Simulation summary

Task: estimate the DFT-LDA result for the neutral V(Nb) defect in TiNbZn2 in #123 (vs. pure elements, 32 atoms/cell) (remark: doubtful: it includes the strain energy of another functional's geometry).
Answer: formation enthalpy 2.74 eV